| compound | symmetry | system | functional | work function [eV] |
|---|---|---|---|---|
| tetragonal Ba4Sr4Ca5 | I4/m, no. 87 | (101) slab, 16.5 Å film | HSE06 | 2.56 |